First-principles data

## 4H-SiC (space group P63mc), Pt on Si's site, 4H polytype, charge +1, spin 1/2, on the hexagonal site of Si, about Cs symmetry, nucleus: C with 4 Si at 1.88 to 1.89 Å, 4.79 Å from the atom with the most spin
r2SCAN on HSE06 geometries results
remark: in a test radical the isotropic part was over 25% off the all-electron value
¹³C Fermi contact term a: 12.4 MHz
¹³C anisotropic hyperfine parameter b (A∥ = a + 2b): 2.45 MHz